Calculated properties

formula	case	method	remark	¹⁷O quadrupolar coupling constant C_Q [MHz]
amorphous oxide with a metal composition of In:Ga:Zn = 1:2:1	O atom (bonded to 3 Ga; 3.13 Å from the defect) at an O vacancy (charge 0; the missing O was bonded to 1 In, 1 Ga and 1 Zn; nearest metals In at 1.3 Å, Ga at 1.7 Å, Zn at 3.2 Å, In at 3.4 Å and Zn at 3.5 Å)	LAK on r2SCAN geometries	such values missed their lab check; a learned potential made the glass; includes a lasting rearrangement of the glass	5.08